Relaxed structures from a DFT study of an O vacancy near the interface of amorphous La2O3 on amorphous SiO2

They can include metastable forms and reference structures, such as a clean host or a free molecule. Learned potentials proposed many of the starting structures, and made any amorphous part.

A reaction's end (H2La36O123Si35), relaxed in r2SCAN:
196
Lattice="11 0 0 0 11 0 0 0 26.0342" pbc="T T T"
O 4.552 5.766 0.016
Si 1.343 3.893 0.061
La 4.865 10.451 0.06
O 5.7 8.102 0.258
O 0.917 8.192 0.345
La 1.302 0.868 0.463
O 7.376 10.835 0.564
O 9.941 0.425 0.81
La 8.694 2.985 0.778
O 2.711 3.339 0.818
O 0.097 3.295 0.904
La 10.305 6.434 0.931
O 2.98 10.451 1.092
La 2.788 7.024 1.39
O 6.077 3.238 1.515
O 8.747 4.97 2.206
La 7.221 8.965 2.425
O 5.352 10.544 2.431
O 0.887 6.11 2.606
O 9.504 8.304 2.595
O 8.57 2.021 2.838
La 6.414 5.284 2.764
O 1.273 0.939 2.922
O 4.061 5.697 2.925
La 10.028 0.019 3.283
La 2.657 3.794 3.311
La 6.338 1.502 3.421
O 2.719 8.289 3.395
La 3.09 10.607 3.479
O 6.381 7.463 3.978
O 4.054 2.217 4.1
La 9.555 3.892 4.276
La 0.178 7.576 4.252
O 7.879 10.269 4.327
O 6.907 3.981 4.527
O 0.942 3.624 4.868
O 0.359 9.848 4.915
O 10.05 1.614 5.033
La 4.011 7.125 4.953
O 3.545 4.904 5.604
O 10.008 5.764 5.66
O 6.24 1.321 5.795
La 1.172 1.462 5.802
La 7.451 8.533 6.008
O 2.983 10.724 5.994
La 5.274 3.438 6.148
O 1.811 7.349 6.103
La 8.443 0.996 6.505
La 1.399 5.094 6.738
O 5.293 8.142 6.825
La 1.305 9.39 7.127
O 8.73 3.157 7.495
La 4.873 10.626 7.499
O 9.122 8.033 7.551
O 7.362 10.26 7.624
O 10.619 0.191 7.712
O 1.48 2.776 7.716
La 8.838 5.715 7.864
O 6.207 4.98 8.076
O 4.965 2.002 8.255
O 10.925 5.268 8.619
O 3.003 9.706 8.632
O 2.89 5.36 8.842
La 4.784 6.728 8.958
La 10.531 2.798 9.164
La 6.997 2.964 9.204
La 9.284 9.77 9.166
La 3.142 2.922 9.376
H 5.443 9.091 9.645
O 8.813 1.374 9.954
O 8.6 4.446 10.082
O 0.311 8.93 10.442
La 1.19 6.029 10.457
H 8.717 7.452 10.592
O 1.125 3.681 10.73
O 2.546 1.212 10.897
La 2.592 9.808 10.864
O 6.006 6.589 11.096
O 3.173 7.328 11.053
O 6.51 2.483 11.51
O 4.118 3.828 11.512
O 8.448 9.985 11.454
La 6.494 8.794 11.728
La 8.064 5.441 12.003
La 8.506 1.229 12.198
O 4.897 10.511 12.3
Si 5.368 3.22 12.38
La 1.989 2.605 12.586
O 10.668 6.298 12.638
La 10.213 8.775 12.569
La 4.244 6.144 12.754
O -0.001 1.468 12.963
O 1.485 9.621 13.102
O 8.848 3.463 13.21
O 5.968 4.487 13.171
O 1.942 5.096 13.166
O 4.627 2.064 13.314
O 8.162 7.658 13.396
Si 4.757 0.446 13.588
Si 0.576 5.663 13.825
O 5.675 7.756 13.892
O 9.507 10.694 14.005
O 3.338 0.17 14.339
Si 10.595 0.803 14.403
O 6.093 0.292 14.543
Si 2.038 10.195 14.489
Si 7.111 7.769 14.634
Si 9.457 3.539 14.691
O 10.772 4.522 14.674
O 0.964 6.859 14.91
O 0.901 0.163 15.173
O 9.937 2.072 15.238
O 3.536 6.383 15.418
O 2.518 8.933 15.405
O 7.336 9.148 15.468
O 8.295 4.113 15.693
O 7.398 6.592 15.711
Si 2.235 7.387 15.75
Si 6.675 10.548 15.875
O 5.643 4.753 16.186
Si 7.24 5.137 16.367
Si 4.238 5.428 16.592
O 7.769 0.455 16.658
O 3.106 4.32 16.945
O 5.418 10.305 16.872
O 2.085 7.327 17.366
O 0.959 2.914 17.723
O 4.484 6.414 17.856
Si 8.264 1.179 18.009
O 7.594 5.181 17.964
O 9.875 1.362 18.084
O 7.545 2.618 18.18
Si 2.37 3.558 18.17
Si 3.338 7.437 18.406
Si 5.173 9.911 18.413
O 3.911 8.924 18.503
O 3.392 2.398 18.632
Si 10.74 2.567 18.74
O 9.749 3.845 18.917
Si 8.127 3.962 18.886
O 6.516 9.193 19.019
O 4.822 0.249 19.256
O 7.856 0.371 19.34
O 1.959 4.566 19.381
Si 3.752 1.324 19.782
O 2.876 6.96 19.853
Si 7.584 9.939 19.995
O 0.356 2.179 20.198
O 9.021 9.222 20.244
O 2.417 0.545 20.261
O 7.599 4.079 20.41
Si 2.508 5.55 20.538
O 4.389 2.175 21.009
Si 1.087 1.016 21.072
O 3.844 4.833 21.091
O 0.307 8.214 21.214
O 0.029 10.811 21.162
Si 10.236 9.421 21.325
O 6.793 10.146 21.385
O 1.48 5.943 21.738
Si 4.385 3.541 21.872
Si 7.441 3.817 21.99
Si 1.317 7.492 22.261
O 2.839 8.108 22.255
O 5.866 3.863 22.391
O 1.614 1.555 22.508
O 8.002 2.357 22.459
O 8.151 4.993 22.82
O 9.535 9.425 22.77
Si 6.284 10.093 22.886
O 4.734 9.69 23.107
O 3.478 3.339 23.201
Si 3.848 8.371 23.47
O 6.366 0.553 23.578
O 7.151 9.021 23.728
Si 2.431 2.188 23.764
O 4.876 7.183 23.83
O 0.804 7.764 23.767
Si 7.555 1.649 23.863
Si 8.734 8.703 23.946
O 8.982 7.128 24.008
Si 8.308 5.67 24.279
O 8.792 0.842 24.549
O 1.331 2.979 24.678
O 0.932 10.337 24.746
O 3.344 1.317 24.776
O 3.02 8.674 24.845
O 6.995 2.718 24.903
O 6.859 5.952 24.993
Si 1.31 8.823 24.96
O 9.211 4.897 25.321
Si 5.515 6.824 25.308
O 9.147 9.301 25.389
La 4.858 3.484 25.686
O 1.361 5.471 25.928
Si 8.813 10.835 25.872

A reaction's end (H2La36O123Si35), relaxed in r2SCAN:
196
Lattice="11 0 0 0 11 0 0 0 26.0342" pbc="T T T"
O 4.542 5.744 0
La 4.886 10.425 0.047
Si 1.331 3.885 0.057
O 5.699 8.072 0.274
O 0.912 8.192 0.342
La 1.302 0.852 0.452
O 7.388 10.796 0.581
O 9.95 0.417 0.801
La 8.693 2.971 0.754
O 2.703 3.338 0.809
O 0.093 3.281 0.91
La 10.293 6.441 0.901
O 2.993 10.445 1.059
La 2.78 7.011 1.371
O 6.056 3.233 1.522
O 8.731 4.965 2.167
O 5.355 10.519 2.414
La 7.201 8.938 2.468
O 0.864 6.083 2.583
O 9.495 8.301 2.579
O 8.554 2.001 2.811
La 6.413 5.27 2.779
O 1.225 0.859 2.911
O 4.066 5.713 2.897
La 2.677 3.8 3.288
La 9.991 10.982 3.263
La 6.304 1.508 3.393
O 2.681 8.273 3.385
La 3.112 10.599 3.44
O 4 2.142 4.013
O 6.362 7.433 4.026
La 9.594 3.871 4.181
La 0.157 7.54 4.23
O 7.853 10.235 4.357
O 6.91 3.938 4.525
O 0.943 3.596 4.824
La 3.978 7.121 4.942
O 10.023 1.612 5.012
O 0.235 9.812 4.973
O 3.545 4.874 5.529
O 9.954 5.764 5.58
La 1.157 1.43 5.728
O 6.148 1.29 5.76
O 2.948 10.665 5.909
O 1.78 7.317 6.115
La 7.394 8.476 6.082
La 5.271 3.445 6.175
La 8.359 0.971 6.427
La 1.419 5.024 6.729
O 5.227 8.142 6.843
La 1.274 9.382 7.083
La 4.826 10.643 7.464
O 8.657 3.051 7.561
O 7.322 10.259 7.607
O 1.479 2.664 7.667
O 10.528 0.249 7.786
La 8.776 5.573 7.757
O 8.898 7.911 7.793
O 6.191 4.938 7.982
O 4.996 1.992 8.257
O 10.873 5.088 8.532
O 2.891 9.889 8.566
O 2.897 5.169 8.702
La 4.712 6.654 8.95
La 10.512 2.623 9.107
La 9.242 9.828 9.179
La 6.959 2.985 9.276
La 3.112 2.809 9.371
H 5.19 9.207 9.759
O 8.697 1.369 10.069
O 8.482 4.646 10.07
La 1.078 5.874 10.402
O 0.17 8.794 10.443
O 1.095 3.535 10.67
O 2.98 7.137 10.72
La 2.528 9.675 10.795
O 2.64 1.12 10.984
O 5.984 6.67 11.029
O 8.48 9.814 11.432
O 4.043 3.885 11.48
O 6.553 2.852 11.616
La 6.357 8.868 11.836
La 7.897 5.333 12.099
La 8.299 1.141 12.28
H 4.078 8.779 12.306
Si 5.281 3.429 12.431
O 5.872 0.109 12.484
La 1.984 2.557 12.577
O 10.601 6.303 12.582
La 4.089 6.374 12.688
La 10.233 8.784 12.654
O 10.898 1.552 12.856
O 1.463 9.653 13.021
O 1.876 5.117 13.095
O 5.78 4.731 13.235
O 8.755 3.417 13.274
O 4.631 2.28 13.435
O 8.149 7.606 13.379
Si 5.018 0.706 13.697
Si 0.528 5.697 13.772
O 3.562 0.049 14.019
O 5.679 7.688 13.959
O 9.62 10.703 14.058
Si 10.667 0.888 14.324
Si 2.168 10.255 14.321
Si 7.126 7.777 14.641
Si 9.444 3.558 14.714
O 10.723 4.586 14.652
O 0.952 6.936 14.82
O 1.135 0.392 14.939
O 6.047 0.65 14.965
O 10.009 2.111 15.241
O 2.522 9.009 15.318
O 7.303 9.273 15.282
O 3.485 6.423 15.395
O 8.297 4.169 15.72
Si 2.214 7.47 15.693
O 7.47 6.695 15.81
Si 6.682 10.572 15.993
O 5.66 4.861 16.199
Si 7.259 5.211 16.405
Si 4.224 5.494 16.566
O 7.845 0.306 16.843
O 3.122 4.356 16.943
O 5.446 10.145 16.947
O 2.054 7.456 17.311
O 0.978 2.916 17.723
O 4.43 6.491 17.83
O 7.599 5.184 18.005
Si 8.313 1.152 18.12
Si 2.4 3.553 18.149
O 9.921 1.347 18.154
O 7.589 2.598 18.192
Si 3.275 7.489 18.396
Si 5.182 9.88 18.504
O 3.422 2.376 18.574
O 3.884 8.947 18.638
Si 10.775 2.581 18.765
O 9.772 3.853 18.928
Si 8.147 3.952 18.898
O 6.536 9.194 19.115
O 4.862 0.268 19.281
O 1.992 4.512 19.4
O 7.895 0.409 19.485
Si 3.767 1.34 19.765
O 2.763 6.953 19.806
Si 7.611 9.948 20.07
O 2.435 0.557 20.248
O 0.389 2.203 20.226
O 9.044 9.213 20.272
O 7.612 4.049 20.421
Si 2.493 5.545 20.532
O 4.369 2.231 20.981
Si 1.11 1.018 21.075
O 3.861 4.898 21.103
O 0.329 8.215 21.225
O 0.05 10.813 21.17
Si 10.261 9.421 21.345
O 6.822 10.141 21.458
O 1.463 5.918 21.739
Si 4.377 3.581 21.866
Si 7.435 3.796 21.998
Si 1.325 7.466 22.264
O 2.858 8.057 22.258
O 5.861 3.866 22.398
O 1.638 1.537 22.515
O 7.977 2.329 22.47
O 8.152 4.971 22.822
O 9.549 9.417 22.787
Si 6.284 10.076 22.939
O 4.733 9.664 23.135
O 3.46 3.367 23.188
Si 3.859 8.33 23.478
O 6.338 0.538 23.633
Si 2.438 2.199 23.762
O 4.906 7.16 23.83
O 0.809 7.745 23.768
O 7.161 9.016 23.784
Si 7.541 1.63 23.879
O 8.984 7.112 24.007
Si 8.748 8.689 23.96
Si 8.314 5.651 24.278
O 8.779 0.814 24.555
O 1.322 2.97 24.675
O 0.961 10.323 24.727
O 3.364 1.343 24.773
O 6.999 2.711 24.914
O 3.025 8.625 24.851
O 6.875 5.929 25.013
Si 1.319 8.807 24.954
O 9.233 4.876 25.305
Si 5.526 6.799 25.316
O 9.179 9.279 25.401
La 4.848 3.467 25.679
O 1.345 5.463 25.915
Si 8.818 10.808 25.879

A reaction's end (H2La36O123Si35), relaxed in HSE06:
196
Lattice="11 0 0 0 11 0 0 0 26.0342" pbc="T T T"
O 1.35 5.455 0.008
O 4.549 5.758 0.001
Si 1.353 3.875 0.098
La 4.902 10.432 0.082
O 5.665 8.099 0.283
O 0.974 8.178 0.343
La 1.31 0.858 0.456
O 7.391 10.777 0.591
O 9.957 0.386 0.835
La 8.718 3.002 0.796
O 0.104 3.222 0.887
O 2.711 3.318 0.864
La 10.33 6.483 0.996
O 3.023 10.507 1.095
La 2.815 7.023 1.441
O 6.099 3.26 1.544
O 8.793 4.944 2.261
La 7.207 8.976 2.522
O 5.386 10.587 2.451
O 9.481 8.281 2.606
O 0.892 6.228 2.69
O 8.576 1.999 2.834
La 6.455 5.284 2.796
O 1.25 0.88 2.912
O 4.095 5.661 2.944
La 10.059 10.992 3.282
La 6.349 1.538 3.408
La 2.687 3.795 3.353
O 2.974 8.333 3.363
La 3.117 10.624 3.453
O 6.418 7.427 4.034
O 4.075 2.217 4.102
La 9.546 3.845 4.304
La 0.022 7.541 4.368
O 7.913 10.201 4.41
O 6.915 3.958 4.53
O 0.942 3.603 4.876
O 0.391 9.799 4.922
O 10.042 1.579 5.023
La 4.032 7.101 4.961
O 3.543 4.868 5.609
O 9.996 5.714 5.686
O 6.255 1.298 5.787
La 1.146 1.442 5.818
O 2.969 10.745 6
La 5.284 3.427 6.14
O 1.8 7.332 6.086
La 7.441 8.491 6.105
La 8.456 0.933 6.485
La 1.422 5.07 6.733
O 5.272 8.096 6.851
La 1.355 9.367 7.103
O 9.358 8.111 7.381
La 4.862 10.702 7.373
O 8.729 3.09 7.501
O 10.702 0.207 7.67
O 1.493 2.769 7.707
O 7.342 10.248 7.654
La 8.915 5.776 7.905
O 6.136 4.887 8.076
O 4.949 1.99 8.204
O 10.945 5.244 8.617
O 3.183 9.653 8.668
O 2.917 5.316 8.843
La 4.848 6.616 8.943
La 10.541 2.763 9.12
La 9.319 9.727 9.149
La 7.028 2.927 9.166
La 3.148 2.891 9.354
H 6.323 10.751 9.71
O 8.866 1.335 9.954
O 8.579 4.411 10.074
H 5.816 0.019 10.204
O 0.29 8.977 10.438
La 1.225 5.962 10.474
O 1.137 3.636 10.703
La 2.498 9.791 10.845
O 2.547 1.175 10.869
O 3.139 7.32 11.07
O 5.921 6.561 11.152
O 6.518 2.447 11.475
O 4.112 3.776 11.496
O 8.471 9.93 11.469
La 6.541 8.738 11.755
La 8.032 5.383 11.971
La 8.542 1.204 12.164
Si 5.371 3.172 12.348
O 4.926 10.455 12.283
La 2.002 2.574 12.548
O 10.673 6.299 12.643
La 10.22 8.765 12.591
La 4.239 6.115 12.755
O 0.015 1.462 12.954
O 5.963 4.44 13.137
O 1.924 5.059 13.144
O 1.47 9.601 13.101
O 8.844 3.441 13.198
O 4.641 2.007 13.279
O 8.137 7.667 13.358
Si 4.769 0.394 13.568
Si 0.574 5.642 13.82
O 5.683 7.706 13.911
O 9.53 10.688 13.985
O 3.346 0.124 14.305
Si 10.611 0.797 14.389
O 6.084 0.246 14.545
Si 2.037 10.171 14.481
Si 7.12 7.747 14.637
Si 9.455 3.521 14.676
O 10.759 4.51 14.662
O 0.977 6.821 14.915
O 0.915 0.155 15.16
O 9.946 2.059 15.22
O 3.538 6.362 15.424
O 2.506 8.907 15.394
O 7.344 9.127 15.469
O 8.297 4.085 15.686
O 7.463 6.572 15.696
Si 2.238 7.364 15.753
Si 6.687 10.531 15.881
O 5.67 4.774 16.187
Si 7.271 5.128 16.37
O 7.78 0.46 16.639
Si 4.256 5.424 16.598
O 5.453 10.291 16.9
O 3.145 4.302 16.958
O 2.097 7.321 17.367
O 0.989 2.901 17.727
O 4.495 6.416 17.854
Si 8.286 1.171 17.996
O 7.627 5.165 17.965
O 9.896 1.357 18.074
O 7.574 2.609 18.202
Si 2.399 3.541 18.176
Si 3.349 7.433 18.405
Si 5.192 9.896 18.437
O 3.926 8.916 18.503
O 3.412 2.373 18.628
Si 10.766 2.554 18.737
O 9.784 3.837 18.904
Si 8.165 3.953 18.897
O 6.524 9.171 19.054
O 4.835 0.232 19.276
O 7.878 0.34 19.307
O 1.993 4.548 19.386
Si 3.774 1.319 19.793
O 2.887 6.951 19.847
Si 7.612 9.928 19.998
O 0.371 2.166 20.196
O 9.054 9.222 20.243
O 2.442 0.555 20.292
O 7.676 4.078 20.431
Si 2.526 5.545 20.538
O 4.418 2.19 20.998
Si 1.107 1.024 21.09
O 3.861 4.84 21.099
O 0.332 8.217 21.221
O 0.061 10.811 21.177
Si 10.264 9.423 21.328
O 6.844 10.168 21.391
O 1.497 5.944 21.732
Si 4.418 3.548 21.867
Si 7.481 3.821 22.01
O 2.866 8.102 22.246
Si 1.345 7.491 22.259
O 5.901 3.876 22.363
O 1.625 1.582 22.522
O 8.02 2.362 22.502
O 9.554 9.432 22.765
O 8.176 4.981 22.866
Si 6.313 10.099 22.881
O 4.764 9.688 23.07
O 3.524 3.338 23.2
Si 3.875 8.382 23.455
O 6.384 0.55 23.59
O 7.174 9.031 23.726
Si 2.459 2.212 23.77
O 4.892 7.196 23.835
O 0.847 7.76 23.767
Si 7.556 1.653 23.899
Si 8.754 8.708 23.938
O 8.999 7.136 23.982
Si 8.321 5.696 24.309
O 8.788 0.855 24.602
O 1.377 3.026 24.682
O 3.356 1.341 24.787
O 3.052 8.706 24.825
O 0.949 10.325 24.763
O 6.979 2.709 24.939
O 6.875 5.998 25.011
Si 1.348 8.818 24.96
Si 5.511 6.832 25.317
O 9.207 4.952 25.386
O 9.172 9.298 25.378
La 4.849 3.48 25.739
Si 8.822 10.813 25.897

A reaction's end (H2La36O123Si35), relaxed in HSE06:
196
Lattice="11 0 0 0 11 0 0 0 26.0342" pbc="T T T"
Si 1.346 3.862 0.082
La 4.881 10.422 0.09
O 5.672 8.091 0.27
O 0.966 8.153 0.336
La 1.309 0.852 0.473
O 7.389 10.784 0.593
O 9.954 0.381 0.844
La 8.7 2.985 0.795
O 0.094 3.227 0.882
O 2.705 3.318 0.858
La 10.318 6.441 0.951
O 3 10.471 1.105
La 2.798 6.978 1.408
O 6.097 3.247 1.549
O 8.78 4.934 2.236
La 7.23 8.953 2.469
O 5.366 10.547 2.452
O 0.899 6.127 2.623
O 9.493 8.237 2.583
O 8.584 2.007 2.849
La 6.456 5.266 2.81
O 1.278 0.901 2.944
O 4.091 5.664 2.938
La 10.046 0.009 3.3
La 2.706 3.781 3.345
La 6.357 1.488 3.434
O 2.797 8.271 3.386
La 3.098 10.57 3.468
O 6.384 7.444 4.006
O 4.114 2.24 4.121
La 9.571 3.854 4.278
La 0.148 7.536 4.268
O 7.899 10.23 4.335
O 6.95 3.992 4.563
O 0.968 3.598 4.874
O 0.374 9.793 4.887
La 4.01 7.088 4.954
O 10.06 1.591 5.05
O 3.554 4.875 5.618
O 10.032 5.724 5.668
O 6.285 1.325 5.792
La 1.177 1.462 5.795
La 7.382 8.533 6.046
O 2.99 10.739 5.981
La 5.303 3.422 6.149
O 1.799 7.318 6.094
La 8.46 0.963 6.53
La 1.409 5.074 6.745
O 5.241 8.131 6.838
La 1.35 9.392 7.08
O 8.723 3.111 7.519
La 4.858 10.636 7.517
O 8.973 7.953 7.593
O 7.331 10.262 7.644
O 10.59 0.031 7.677
O 1.442 2.741 7.727
La 8.834 5.659 7.84
O 6.234 4.959 8.078
O 4.963 2.006 8.245
O 10.932 5.257 8.622
O 2.989 9.785 8.634
O 2.906 5.327 8.838
La 4.803 6.682 8.972
La 10.522 2.839 9.197
La 7.003 2.944 9.211
La 9.281 9.708 9.159
La 3.124 2.882 9.366
H 5.409 9.051 9.664
O 8.844 1.382 9.955
O 8.595 4.435 10.08
O 0.309 8.91 10.442
La 1.218 6.006 10.455
O 1.142 3.672 10.729
H 8.733 7.456 10.669
O 2.546 1.191 10.895
La 2.573 9.792 10.855
O 3.18 7.291 11.042
O 6.017 6.577 11.094
O 8.438 9.976 11.434
O 6.515 2.431 11.501
O 4.133 3.789 11.481
La 6.502 8.78 11.732
La 8.065 5.433 11.999
La 8.534 1.218 12.176
O 4.91 10.476 12.327
Si 5.374 3.182 12.356
La 10.204 8.756 12.55
La 2.009 2.59 12.574
O 10.707 6.298 12.632
La 4.266 6.116 12.74
O 0.024 1.482 12.965
O 5.973 4.457 13.131
O 1.47 9.61 13.089
O 8.847 3.458 13.199
O 1.966 5.075 13.164
O 4.624 2.041 13.3
O 8.175 7.639 13.402
Si 4.749 0.426 13.598
Si 0.6 5.647 13.818
O 5.696 7.713 13.878
O 9.519 10.701 13.957
O 3.315 0.162 14.321
Si 10.601 0.8 14.387
Si 2.024 10.177 14.476
O 6.059 0.293 14.582
O 10.784 4.504 14.647
Si 7.123 7.755 14.635
Si 9.464 3.533 14.674
O 0.986 6.823 14.921
O 0.887 0.137 15.167
O 9.933 2.063 15.221
O 3.555 6.368 15.423
O 2.517 8.913 15.38
O 7.327 9.15 15.445
O 8.315 4.125 15.68
O 7.415 6.599 15.732
Si 2.252 7.371 15.749
Si 6.674 10.543 15.889
O 5.67 4.758 16.195
Si 7.268 5.139 16.377
Si 4.26 5.422 16.599
O 7.781 0.451 16.652
O 5.448 10.282 16.912
O 3.14 4.308 16.96
O 2.109 7.331 17.362
O 0.992 2.893 17.732
O 4.5 6.412 17.857
Si 8.29 1.168 18.002
O 7.629 5.164 17.971
O 9.899 1.352 18.08
O 7.579 2.607 18.194
Si 2.402 3.537 18.177
Si 3.354 7.428 18.409
Si 5.194 9.891 18.449
O 3.93 8.91 18.528
O 3.42 2.372 18.626
Si 10.769 2.55 18.743
O 9.787 3.832 18.911
Si 8.167 3.949 18.895
O 6.529 9.17 19.062
O 4.84 0.23 19.283
O 7.881 0.344 19.317
O 1.992 4.535 19.393
Si 3.774 1.315 19.791
O 2.884 6.937 19.846
Si 7.615 9.929 20.003
O 0.372 2.16 20.204
O 9.055 9.219 20.245
O 2.439 0.546 20.278
O 7.667 4.064 20.427
Si 2.522 5.535 20.543
O 4.408 2.181 21.004
Si 1.11 1.012 21.087
O 3.852 4.83 21.116
O 0.333 8.21 21.214
O 0.06 10.803 21.181
Si 10.265 9.415 21.329
O 6.848 10.171 21.397
O 1.492 5.938 21.735
Si 4.412 3.536 21.878
Si 7.475 3.813 22.005
O 2.865 8.098 22.242
Si 1.344 7.487 22.255
O 5.897 3.866 22.366
O 1.64 1.555 22.521
O 8.018 2.358 22.504
O 8.17 4.986 22.847
O 9.558 9.415 22.769
Si 6.315 10.089 22.885
O 4.765 9.681 23.072
O 3.527 3.315 23.216
Si 3.873 8.375 23.453
O 6.39 0.536 23.6
O 7.175 9.01 23.719
Si 2.465 2.181 23.777
O 4.887 7.186 23.829
O 0.842 7.764 23.761
Si 7.556 1.648 23.899
Si 8.755 8.697 23.942
O 9.006 7.125 24.01
Si 8.315 5.681 24.298
O 8.793 0.86 24.608
O 1.37 2.981 24.685
O 3.361 1.315 24.8
O 3.049 8.697 24.823
O 0.946 10.321 24.779
O 6.973 2.703 24.937
O 6.87 5.982 25
Si 1.344 8.812 24.962
Si 5.511 6.822 25.308
O 9.197 4.916 25.362
O 9.164 9.299 25.38
La 4.853 3.469 25.744
Si 8.822 10.815 25.899
O 1.35 5.439 25.979
O 4.548 5.75 26.028

A reaction's end (La36O123Si35), relaxed in HSE06:
194
Lattice="11 0 0 0 11 0 0 0 26.0342" pbc="T T T"
Si 1.346 3.877 0.07
La 4.887 10.435 0.091
O 5.675 8.107 0.257
O 0.965 8.172 0.324
La 1.322 0.864 0.468
O 7.399 10.802 0.591
O 9.965 0.399 0.835
La 8.701 3.002 0.774
O 2.708 3.341 0.847
O 0.095 3.247 0.876
La 10.316 6.458 0.911
O 3 10.464 1.102
La 2.796 7.001 1.39
O 6.088 3.283 1.551
O 8.785 4.96 2.192
O 5.365 10.579 2.446
O 9.494 8.232 2.547
La 7.25 8.988 2.477
O 0.901 6.124 2.586
O 8.589 2.046 2.844
La 6.472 5.316 2.805
O 1.299 0.924 2.934
O 4.103 5.707 2.928
La 10.06 0.051 3.29
La 2.733 3.825 3.329
La 6.347 1.532 3.416
O 2.75 8.285 3.382
La 3.108 10.588 3.465
O 6.372 7.485 4.006
O 4.092 2.25 4.117
La 9.618 3.902 4.205
La 0.177 7.567 4.216
O 7.926 10.257 4.319
O 6.986 4.087 4.57
O 0.996 3.666 4.856
O 0.351 9.814 4.863
O 10.121 1.652 5.022
La 3.997 7.12 4.953
O 3.561 4.917 5.616
O 10.011 5.763 5.637
O 6.338 1.429 5.742
La 1.238 1.532 5.76
O 2.963 10.764 5.986
O 1.778 7.347 6.076
La 7.361 8.519 6.06
La 5.33 3.474 6.159
La 8.484 0.983 6.455
La 1.407 5.122 6.752
O 5.227 8.162 6.842
La 1.327 9.433 7.056
O 7.338 10.301 7.535
O 8.707 3.067 7.587
La 4.865 10.633 7.569
O 1.431 2.765 7.73
O 10.524 10.982 7.694
La 8.785 5.579 7.759
O 8.775 7.87 7.771
O 6.238 4.938 8.084
O 4.958 2.054 8.221
O 10.893 5.25 8.608
O 2.928 9.78 8.649
O 2.893 5.396 8.832
La 4.847 6.706 9.009
La 9.165 9.74 9.143
La 6.994 2.902 9.247
La 10.53 2.859 9.227
La 3.128 2.952 9.354
O 8.871 1.352 10.037
O 8.544 4.484 10.12
La 1.173 6.123 10.423
O 0.092 8.518 10.511
O 1.134 3.711 10.733
O 2.568 1.232 10.871
La 2.77 9.865 10.865
O 6.115 6.609 11.132
O 3.224 7.305 11.083
O 4.154 3.798 11.492
O 8.456 9.8 11.463
O 6.527 2.429 11.563
La 6.399 8.864 11.812
La 7.995 5.326 12.1
La 8.523 1.151 12.214
Si 5.365 3.172 12.392
O 4.812 10.489 12.452
La 1.982 2.619 12.553
O 10.685 6.265 12.632
La 10.273 8.739 12.641
La 4.246 6.112 12.753
O 0.024 1.488 13.017
O 1.528 9.697 13.076
O 8.822 3.374 13.243
O 5.967 4.444 13.175
O 1.963 5.067 13.203
O 4.591 2.065 13.35
O 8.184 7.553 13.375
Si 4.717 0.466 13.709
Si 0.582 5.629 13.823
O 5.688 7.647 13.923
O 9.512 10.708 13.986
Si 10.6 0.799 14.431
O 3.311 0.213 14.48
Si 2.032 10.2 14.509
O 6.072 0.335 14.626
Si 7.142 7.721 14.617
Si 9.457 3.501 14.71
O 10.762 4.487 14.65
O 0.951 6.828 14.915
O 0.86 0.101 15.216
O 9.941 2.053 15.286
O 3.523 6.356 15.42
O 2.503 8.896 15.366
O 7.353 9.151 15.371
O 8.302 4.12 15.689
Si 2.227 7.361 15.746
O 7.452 6.607 15.757
Si 6.707 10.522 15.89
O 5.67 4.78 16.192
Si 7.267 5.145 16.389
Si 4.251 5.426 16.594
O 7.819 0.411 16.663
O 5.487 10.23 16.909
O 3.144 4.301 16.962
O 2.09 7.331 17.361
O 0.993 2.888 17.734
O 4.487 6.421 17.847
Si 8.307 1.149 18.01
O 7.625 5.153 17.982
O 9.914 1.331 18.109
O 7.594 2.591 18.181
Si 2.403 3.534 18.177
Si 3.339 7.432 18.403
Si 5.199 9.875 18.449
O 3.919 8.913 18.521
O 3.421 2.37 18.628
Si 10.778 2.542 18.753
O 9.789 3.821 18.915
Si 8.17 3.932 18.893
O 6.522 9.15 19.085
O 4.846 0.228 19.262
O 7.874 0.333 19.321
O 1.988 4.537 19.389
Si 3.781 1.307 19.786
O 2.88 6.938 19.842
Si 7.613 9.92 20.011
O 0.39 2.163 20.212
O 9.054 9.211 20.245
O 2.449 0.536 20.277
O 7.66 4.046 20.42
Si 2.522 5.534 20.54
O 4.416 2.173 21
Si 1.121 1.005 21.089
O 3.852 4.823 21.105
O 0.333 8.207 21.207
O 0.065 10.8 21.172
Si 10.267 9.413 21.325
O 6.854 10.179 21.404
O 1.498 5.94 21.736
Si 4.412 3.531 21.87
Si 7.471 3.817 22
Si 1.348 7.491 22.25
O 2.866 8.106 22.234
O 5.894 3.866 22.364
O 1.651 1.541 22.523
O 8.022 2.368 22.507
O 8.159 5.006 22.826
O 9.561 9.42 22.764
Si 6.316 10.097 22.889
O 4.764 9.693 23.066
O 3.525 3.314 23.207
Si 3.874 8.385 23.444
O 6.391 0.544 23.602
O 7.176 9.019 23.723
Si 2.469 2.179 23.777
O 4.894 7.199 23.814
O 0.843 7.777 23.753
Si 7.556 1.657 23.9
Si 8.757 8.708 23.941
O 9.006 7.135 24.012
Si 8.31 5.689 24.282
O 8.797 0.872 24.603
O 1.371 2.978 24.681
O 3.369 1.321 24.805
O 3.051 8.704 24.815
O 0.955 10.338 24.767
O 6.971 2.711 24.937
Si 1.348 8.828 24.95
O 6.868 5.988 24.992
O 9.198 4.912 25.332
Si 5.512 6.838 25.297
O 9.172 9.313 25.375
La 4.854 3.494 25.738
O 1.351 5.452 25.946
Si 8.83 10.829 25.895
O 4.541 5.771 26.013
